{"compound": "Ag2Al2STe3", "space_group": "P1", "system": "ordered, space group P1, 42% unlike pairs", "method": "r²SCAN", "effective mass of electrons [m₀]": 0.18}
{"compound": "Xe", "space_group": "Fm-3m", "method": "r²SCAN+D3(BJ)", "calculated E_gap [eV]": 6.93, "lab value": "Xe (solid, Fm-3m): band gap = 9.3 eV (55 K)"}
{"compound": "FeBi2F8", "space_group": "C2/m", "method": "PBEsol+DMFT", "max. long-lived d moment (PM state) [μ_B]": 3.919, "largest instantaneous d-shell magnetic moment [μ_B]": 3.929}
{"compound": "La2AgGa", "space_group": "Fm-3m", "system": "lattice fixed to that of La2AgSi", "method": "r²SCAN", "elastic modulus C44 [GPa]": 27.55, "νH": 0.357, "longitudinal sound speed in the polycrystalline material [km s⁻¹]": 3.514, "aggregate shear-wave velocity VS [km s⁻¹]": 1.656, "ΘD (elastic) [K]": 185.7}